Simulation summary

* Ta(CH3)3Cl2* → Ta(CH2)(CH3)2Cl2* + H* on the Si-terminated TaSi2(10-12) surface with 6.5 CH3/nm² preadsorbed, surface cell area 1.53 nm²: harmonic transition-state theory on optB88-vdW//rev-vdW-DF2 (remark: the same calculation in rev-vdW-DF2 missed its lab check on clean surfaces' barriers; the surface itself rearranges; the layer rearranges into a higher form than its reference, and a lower one may exist; a lower path, on which other bonds change too, may exist; may be too fast, as any rise to the separated fragments isn't counted) log10 k_fwd (s⁻¹) at 200 °C -10.4, log10 k_fwd (s⁻¹) at 300 °C -7.2, log10 k_fwd (s⁻¹) at 400 °C -5.0, log₁₀ of the reaction probability per gas-surface collision at 300 °C, without blocking by the layer -19.1
* H elimination from adsorbed cyclo[CH2CH2CH2CH2CH] to adsorbed cyclo[CH2CH2CH2CHCH] plus adsorbed H on the Si-terminated Mo5Si3(110) surface: harmonic transition-state theory on optB88-vdW//rev-vdW-DF2 (remark: the same calculation in rev-vdW-DF2 missed its lab check on barriers) log10 k_fwd (s⁻¹) at 200 °C 2.9, log10 k_fwd (s⁻¹) at 300 °C 4.6, log10 k_fwd (s⁻¹) at 400 °C 5.8, log10 of the site-normalized backward rate constant in s⁻¹ at unit coverages, 300 °C -0.3